| Compound | Symmetry | Functional | Result |
|---|---|---|---|
| CaCo2Ge2 | No. 139 | DFT-PBEsol | density of states within about 0.2 eV of the Fermi energy 0.448 states/eV per atom |
| In2Si4O11 | No. 2 | DFT (LDA) | me* 0.58 m₀ |